r2SCAN+rVV10 predicts that Ta2CrSe6 (C2/m) (remark: doubtful: it includes the strain energy of another functional's geometry) has a heat of formation of -0.85 eV atom⁻¹.

DFT (LDA) gives RbCaBrI2 (P21/m) a theoretical band gap of 3.62 eV.

DFT (r2SCAN) predicts that the (11-20) facet of HgAs2 (P-3m1) (film 9.2 angstroms in thickness) has an EA of 4.02 eV.

vdW-DF-cx predicts that the (11-20) facet of CrRu3 (P-6m2) (film 8.0 angstroms in thickness) has a WF of 4.55 eV.